{"formula": "alpha-BeO", "case": "substitutional chlorine impurity at the oxygen site, q = +1", "xc": "r²SCAN", "distance of the chlorine atom from its nominal lattice position [angstrom]": 0.04}
{"formula": "amorphous InGaZnO4 of low density (5.24 g/cm³)", "case": "O atom (neighbours Ga at 1.88 Å (which has 4 O), Ga at 1.92 Å (5 O), In at 2.11 Å (4 O); 3.41 Å from the defect) at an O vacancy (charge 0; the missing O was bonded to 2 In and 2 Zn; nearest metals In at 1.8 Å, In at 2.2 Å, Zn at 2.5 Å and Zn at 2.6 Å), 1 eV broadening, energy scale calibrated to ZnO's measured peak", "xc": "LAK with a full core hole on r2SCAN geometries", "remark": "such values missed their lab check; a learned potential made the glass", "O K-edge XAS peak position (5th of 5 peaks) [eV]": 547.3}